DFT results

Within r²SCAN+SOC, neutral tin on the indium site (10-fold site) in SnIn$_{5}$Sr$_{3}$Ba$_{2}$ (space group P$\bar{6}$m2, #187) (33-atom host supercell) is found to have a density of states N(E) averaged over approximately E$_{F}$ ± 0.4 eV of 0.361 states/eV per atom.
Zn$_{4}$Si$_{3}$GeO$_{12}$ (space group Cm, #8) was studied in PBEsol (remark: doubtful: the cell and its end members may not have kept one structure), where its ZnSiO$_{3}$–ZnGeO$_{3}$ mixing energy (Ibam endmembers as reference) equals 3.675 meV/atom.